- O vacancy near the interface of monoclinic ZrO2(001) on amorphous SiO2, 4.6 Å into the amorphous SiO2 from interface 2, at a site bonded to 2 Si: r²SCAN (remark: one site in one model; not converged with the cell's size; the same calculation in HSE06 missed its lab check) ε(+2/0) − E_VBM (monoclinic ZrO2) 1.50 eV